With HSE, we obtain for the point defect Va_Be in chalcopyrite BeSnAs2 (space group No. 122) a double acceptor level (-/2-) above Ev of 0.53 eV and a double acceptor level (-/2-) below Ec of 0.81 eV. With PBE0, we obtain for the (Ca_Zr + N_O) complex in monoclinic zirconium oxide a triple donor level (3+/2+) above Ev of 1.61 eV and a double donor level (2+/+) above Ev of 2.25 eV. Calculations on the point defect Si_Al in CuCdAlTe3 (space group No. 8) with HSE yield a donor level (+/0) above Ev of 0.96 eV, a donor level (+/0) below Ec of 0.55 eV, an acceptor level (0/-) above Ev of 0.98 eV and an acceptor level (0/-) below Ec of 0.53 eV. Calculations on the point defect Y_Ba in BaLa2PtO5 (space group No. 127) with r2SCAN with HSE06 band edges yield a donor level (+/0) above Ev of 2.80 eV and a donor level (+/0) below Ec of 0.87 eV. With HSE, we obtain for N on O's site next to interstitial H in rhombohedral LaAlO3 (space group R-3c) (remark: the host may rearrange around N_O–H_i(+2)) a transition level (4+/2+) above Ev of 0.96 eV, a transition level (4+/2+) below Ec of 4.50 eV, a transition level (2+/0) above Ev of 1.07 eV and a transition level (2+/0) below Ec of 4.39 eV. Calculations on W on Nb's site in Ba3MgNb2O9 (space group P-3m1) with r2SCAN with HSE06 band edges (remark: further charges may be stable) yield a donor level (+/0) above Ev of 3.59 eV and a donor level (+/0) below Ec of 0.68 eV. Calculations on the point defect Pb_Li in Li8PbO6 (octalithium plumbate) (space group No. 148) (Wyck. 6c, x/a = 0, y/b = 0, z/c = 0.35) with r2SCAN with HSE06 band edges (remark: further charges may be stable) yield a transition level (3+/+) above Ev of 2.05 eV and a transition level (3+/+) below Ec of 2.03 eV. Calculations on the point defect Pb_i in rock-salt lead monotelluride with DD-RSH-CAM (remark: further charges may be stable) yield a transition level (2+/0) above Ev of 0.85 eV and a transition level (2+/0) below Ec of 0.08 eV. With r2SCAN with HSE06 band edges, we obtain for the point defect Va_Sr in double perovskite strontium yttrium tantalate a double donor level (2+/+) above Ev of 0.05 eV and a double donor level (2+/+) below Ec of 5.42 eV. Calculations on the point defect Er_Si in zinc-blende GeSi (space group No. 216) with r2SCAN with HSE06 band edges (remark: 4f levels left out) yield a donor level (+/0) above Ev of 0.22 eV, a donor level (+/0) below Ec of 0.88 eV, an acceptor level (0/-) above Ev of 0.47 eV and an acceptor level (0/-) below Ec of 0.63 eV. Calculations on the point defect Cu_Ti in Cu2TiSe3 (space group No. 12) with HSE (remark: further charges may be stable) yield a double acceptor level (-/2-) above Ev of 0.37 eV and a double acceptor level (-/2-) below Ec of 0.47 eV. Calculations on the point defect Va_Al in grossular (Ca3Al2Si3O12) with HSE yield a transition level (-/3-) above Ev of 2.29 eV and a transition level (-/3-) below Ec of 4.77 eV. With r2SCAN with HSE06 band edges, we obtain for the point defect Ti_i in baddeleyite-type hafnium dioxide a donor level (+/0) above Ev of 4.73 eV and a donor level (+/0) below Ec of 0.95 eV. With r²SCAN, we obtain for F on O's site next to N on O's site in alpha-quartz SiO2 (space group P3221) (remark: F_O–N_O(+1) is lower with its parts further apart; F_O–N_O(0) is lower with its parts further apart) a donor level (+/0) above Ev of 1.43 eV. With DD-RSH-CAM, we obtain for the point defect Va_C in C10Cl8 (perchloronaphthalene) (space group No. 14) (Wyckoff 4e, x = 0.34, y = 0.06, z = 0.3) an acceptor level (0/-) above Ev of 1.97 eV and an acceptor level (0/-) below Ec of 2.13 eV. Calculations on interstitial N in ScAl3N4 (space group Cm) with r2SCAN with HSE06 band edges yield a triple donor level (3+/2+) above Ev of 0.41 eV. With DD-RSH-CAM, we obtain for vanadium on the Cu site in SrCuInS3 (space group No. 11) a double donor level (2+/+) above Ev of 1.13 eV, a double donor level (2+/+) below Ec of 1.19 eV, a donor level (+/0) above Ev of 2.01 eV, a donor level (+/0) below Ec of 0.32 eV, an acceptor level (0/-) above Ev of 2.07 eV and an acceptor level (0/-) below Ec of 0.26 eV. Calculations on Mn on Y's site in YVO4 (space group I41/amd) with r2SCAN with HSE06 band edges (remark: further charges may be stable) yield a triple donor level (3+/2+) above Ev of 0.40 eV and a triple donor level (3+/2+) below Ec of 4.09 eV. Calculations on the point defect B_i in calcite-type scandium orthoborate with r2SCAN with HSE06 band edges yield a transition level (3+/+) above Ev of 3.74 eV and a transition level (3+/+) below Ec of 2.55 eV. With HSE, we obtain for As on Ga's site in Ga2SbAs (space group I-42d) a double donor level (2+/+) above Ev of 0.23 eV, a double donor level (2+/+) below Ec of 0.83 eV, a donor level (+/0) above Ev of 0.58 eV and a donor level (+/0) below Ec of 0.49 eV. With HSE, we obtain for the point defect Sb_Ag in Ag3SbSe2S2 (space group No. 5) (remark: further charges may be stable; From another starting structure this defect rearranged the whole cell, so a lower form exists, its energies are upper limits, and its levels may be wrong) a double donor level (2+/+) above Ev of 0.36 eV, a double donor level (2+/+) below Ec of 0.72 eV, a donor level (+/0) above Ev of 0.40 eV and a donor level (+/0) below Ec of 0.68 eV. Calculations on the point defect Va_N in Y2ScN3 (space group No. 164) (2d site at (1/3, 2/3, 0.85)) with DD-RSH-CAM yield a triple donor level (3+/2+) above Ev of 0.25 eV and a triple donor level (3+/2+) below Ec of 0.74 eV. Calculations on vanadium on the La site in BaLa2O4 (space group No. 227) with HSE (remark: further charges may be stable) yield a double acceptor level (-/2-) above Ev of 4.75 eV, a double acceptor level (-/2-) below Ec of 0.09 eV, a triple acceptor level (2-/3-) above Ev of 4.83 eV and a triple acceptor level (2-/3-) below Ec of 0.01 eV. With HSE, we obtain for the (Cl_S + Re_W) complex in 2H-tungsten(IV) sulfide (space group No. 194) (remark: at or just beyond a band edge in HSE06) a double donor level (2+/+) above Ev of -0.07 eV.